- (0001) face of hexagonal-phase La<sub>2</sub>O<sub>3</sub> after hydroxylation, with OH at an areal density of 10.0 nm⁻², C atom (in C9H24N3Zr; bonded to 2 H, N and C; one of 3 alike) of the adsorbed product of the step O-H* + Zr(NEtMe)4 → O-Zr(NEtMe)3* + HNEtMe, adsorption density 0.83 nm⁻²: r2SCAN on r2SCAN+rVV10 geometries (remark: one of several forms of this termination; the surface is metastable, as it has a lower form; the product may have lower forms; a little less sure, as it converged slowly) Bader atomic charge q(C) in the core-hole final state, hole charge counted -0.72 e, Bader electrons gained by the adsorbate upon core-hole creation (overestimates the charge transfer) 0.11
- dimer-reconstructed Si<sub>0.5</sub>Ge<sub>0.5</sub>(100) bearing OH on Si and H on Ge in all dimers, in an alternating left-right pattern along the row, C atom (in C4F6; bonded to 2 F and C) of reacted hexafluorobutadiene (inserted into a surface Ge-Si bond), adsorption density 0.82 nm⁻²: r2SCAN on r2SCAN+rVV10 geometries (remark: one random arrangement of the alloy; other products may be lower) Q<sub>Bader</sub> of C (ground state) 1.06 e
- bare (010) face of beta-Ga<sub>2</sub>O<sub>3</sub>, C atom (bonded to 3 H and Si; C-Si 1.88 Å) of intact adsorbed SiMe2(NMe2)2, adsorption density 0.73 nm⁻²: r2SCAN on r2SCAN+rVV10 geometries (remark: the surface is metastable, as it has a lower form; at best metastable, as a reacted form is lower) Q<sub>Bader</sub> of C (ground state) -0.73 e, Bader atomic charge q(C) in the core-hole final state, hole charge counted -1.40 e, Bader electrons gained by the adsorbate upon core-hole creation (overestimates the charge transfer) 0.15
- pristine monoclinic HfO<sub>2</sub>(-111), C atom (bonded to 3 C and Pt) of intact adsorbed Pt(MeCp)Me3, adsorption density 0.76 nm⁻²: r2SCAN on r2SCAN+rVV10 geometries Q<sub>Bader</sub> of C (ground state) -0.12 e, Bader atomic charge q(C) in the core-hole final state, hole charge counted -1.20 e, Bader electrons gained by the adsorbate upon core-hole creation (overestimates the charge transfer) 0.10
- hydroxylated (111)-oriented slab of bixbyite In<sub>2</sub>O<sub>3</sub> with 3.4 bridged OH groups per nm², C atom (in C2H6Ga; bonded to 3 H and Ga; C-Ga 1.95 Å) of the adsorbed product of the step O-H* + GaMe3 → O-GaMe2* + CH4, adsorption density 0.56 nm⁻²: r2SCAN on r2SCAN+rVV10 geometries (remark: the product may have lower forms) Q<sub>Bader</sub> of C (ground state) -0.41 e, Bader atomic charge q(C) in the core-hole final state, hole charge counted -1.22 e, Bader electrons gained by the adsorbate upon core-hole creation (overestimates the charge transfer) 0.15
- bare Rh(111), C atom (in C4CrO4; bonded to O and Cr) of reacted Cr(CO)6 (split into C4CrO4 (on Rh) and 2 × CO (on Rh)), coverage 1.01 per nm²: r2SCAN on r2SCAN+rVV10 geometries (remark: other products may be lower) Q<sub>Bader</sub> of C (ground state) 0.94 e, Bader atomic charge q(C) in the core-hole final state, hole charge counted 0.31 e, Bader electrons gained by the adsorbate upon core-hole creation (overestimates the charge transfer) 0.98
- pristine Cu<sub>2</sub>O (111) facet, C atom (bonded to 3 H and C) of intact adsorbed EtOH, adsorption density 0.81 nm⁻²: r2SCAN on r2SCAN+rVV10 geometries (remark: another termination may be more stable; the surface is metastable, as it has a lower form; includes a rearrangement of the slab) Q<sub>Bader</sub> of C (ground state) -0.01 e, Bader atomic charge q(C) in the core-hole final state, hole charge counted -1.13 e, Bader electrons gained by the adsorbate upon core-hole creation (overestimates the charge transfer) 0.14
- bare (111)-oriented aluminum surface, C atom (in C5H7CuO2; bonded to 3 H and C; one of 2 alike) of the adsorbed product of the step Cu(acac)2 → Cu(acac)* + acac*, adsorption density 0.91 nm⁻²: r2SCAN on r2SCAN+rVV10 geometries (remark: the product may have lower forms) Q<sub>Bader</sub> of C (ground state) -0.01 e, Bader atomic charge q(C) in the core-hole final state, hole charge counted -1.15 e, Bader electrons gained by the adsorbate upon core-hole creation (overestimates the charge transfer) 0.69